First-principles data

Task: estimate the r2SCAN result for kappa-phase Zr9Mo4Co.
Answer: Bader volume averaged over Zr sites 18.6 Å^3, Bader volume averaged over Mo sites 22.8 Å^3 and Bader volume averaged over Co sites 22.5 Å^3

Task: estimate the r2SCAN result for Pd2Pt3Zn4 [P-3m1].
Answer: Bader volume averaged over Pd sites 15.6 Å^3, Bader volume averaged over Pt sites 18.5 Å^3 and Bader volume averaged over Zn sites 10.4 Å^3

Task: estimate the r2SCAN result for CaSn2S3 [P2_1/m].
Answer: Bader volume averaged over Ca sites 14.0 Å^3, Bader volume averaged over Sn sites 23.9 Å^3 and Bader volume averaged over S sites 29.6 Å^3

Task: estimate the r2SCAN result for YSc2Ag3 [P4/mmm].
Answer: Bader volume averaged over Y sites 17.1 Å^3, Bader volume averaged over Sc sites 12.2 Å^3 and Bader volume averaged over Ag sites 28.5 Å^3

Task: estimate the r2SCAN+rVV10 result for BaZnCl4 [Pbcn].
Answer: Bader volume averaged over Ba sites 26.5 Å^3, Bader volume averaged over Zn sites 11.8 Å^3 and Bader volume averaged over Cl sites 31.8 Å^3

Q: What does r2SCAN give for Na2Hg(HF2)F4 [Pnnm]?
A: The Bader volume averaged over Na sites is 8.1 Å^3, the Bader volume averaged over Hg sites is 17.8 Å^3, the Bader volume averaged over H sites is 0.9 Å^3 and the Bader volume averaged over F sites is 16.3 Å^3.

Q: What does r2SCAN give for SrCuZn [C2/m]?
A: The Bader volume averaged over Sr sites is 21.0 Å^3, the Bader volume averaged over Cu sites is 22.3 Å^3 and the Bader volume averaged over Zn sites is 24.6 Å^3.

Task: estimate the r2SCAN+rVV10 result for C23H14Br2O [P-1].
Answer: Bader volume averaged over C sites 10.5 Å^3, Bader volume averaged over H sites 6.6 Å^3, Bader volume averaged over O sites 18.8 Å^3 and Bader volume averaged over Br sites 36.0 Å^3

Q: What does r2SCAN+rVV10 give for Fr2PaBr6 [Fm-3m]?
A: The Bader volume averaged over Fr sites is 43.2 Å^3, the Bader volume averaged over Pa sites is 20.3 Å^3 and the Bader volume averaged over Br sites is 39.6 Å^3.

Task: estimate the r2SCAN+U+rVV10 result for MnIn3Br5 [I4/mcm].
Answer: Bader volume averaged over Mn sites 14.3 Å^3, Bader volume averaged over In sites 28.5 Å^3 and Bader volume averaged over Br sites 35.0 Å^3

Q: What does r2SCAN give for YZrP2 [R-3m]?
A: The Bader volume averaged over Y sites is 14.6 Å^3, the Bader volume averaged over Zr sites is 13.9 Å^3 and the Bader volume averaged over P sites is 26.6 Å^3.

Q: What does r2SCAN+rVV10 give for C17H15NO2S [P-1]?
A: The Bader volume averaged over C sites is 10.1 Å^3, the Bader volume averaged over H sites is 6.3 Å^3, the Bader volume averaged over O sites is 15.2 Å^3, the Bader volume averaged over N sites is 13.8 Å^3 and the Bader volume averaged over S sites is 26.1 Å^3.

Q: What does r2SCAN give for CaNi4In [F-43m]?
A: The Bader volume averaged over Ca sites is 11.4 Å^3, the Bader volume averaged over Ni sites is 13.8 Å^3 and the Bader volume averaged over In sites is 18.2 Å^3.

Task: estimate the r2SCAN+rVV10 result for Sr2AuP [P2_1/m].
Answer: Bader volume averaged over Sr sites 19.6 Å^3, Bader volume averaged over Au sites 35.0 Å^3 and Bader volume averaged over P sites 35.7 Å^3

Task: estimate the r2SCAN result for LaMgGeSi [I4_1/amd].
Answer: Bader volume averaged over La sites 23.3 Å^3, Bader volume averaged over Mg sites 9.2 Å^3, Bader volume averaged over Ge sites 34.4 Å^3 and Bader volume averaged over Si sites 21.4 Å^3

Q: What does r2SCAN give for La3Cu2Zn2As4 [P-3m1]?
A: The Bader volume averaged over La sites is 23.0 Å^3, the Bader volume averaged over Cu sites is 16.8 Å^3, the Bader volume averaged over Zn sites is 15.1 Å^3 and the Bader volume averaged over As sites is 26.2 Å^3.